According to HSE06, defect complex of an oxygen vacancy and an added hydrogen atom near the a-HfO2/a-Al2O3 heterointerface (in the amorphous Al2O3, 0.1 Å away from interface 1) (remark: one site in one model; the defect moves or rebonds away from this site; a lower structure may be missing; the passivant doesn't stay bonded at the defect; not checked against measurements) has a binding energy (positive if bound) relative to interstitial H 5.8 Å into the amorphous HfO2 (Fermi level at the VBM of amorphous HfO2) of -0.40 eV.